At the LDA level, MoNbSe4 [C2/m] shows a mean density of states in a window of roughly ±0.4 eV centred on EF of 0.571 states/eV per atom.
According to HSE06, NbTi4Zr2N7 [Immm] has a mean density of states in a window of roughly ±0.4 eV centred on EF of 0.326 states/eV per atom.
At the HSE06 level, a neutral Mg-on-Pd antisite in MgLaPdSi2 [I-4m2] (25-atom cell) shows a mean density of states in a window of roughly ±0.4 eV centred on EF of 0.209 states/eV per atom.
At the r2SCAN+rVV10+SOC level, Zr2Y3CaN6 [C2/m] shows a mean density of states in a window of roughly ±0.4 eV centred on EF of 0.142 states/eV per atom.
According to r2SCAN+rVV10, Si substituting for Sb in BaRh2Sb [R-3m] (1 in 8) has a mean density of states in a window of roughly ±0.4 eV centred on EF of 0.453 states/eV per atom.
According to HSE06, a neutral Zr vacancy in Zr2WMo3 [R-3m] (24-atom cell) has a mean density of states in a window of roughly ±0.4 eV centred on EF of 0.650 states/eV per atom.
At the r2SCAN-L level, Sn substituting for Sb (5-fold site) in Sr2MgIr4Sb3 [P-4m2] (1 in 12) shows a mean density of states in a window of roughly ±0.4 eV centred on EF of 0.511 states/eV per atom.
According to LDA, MgLa3O [Pm-3m] has a mean density of states in a window of roughly ±0.4 eV centred on EF of 0.801 states/eV per atom.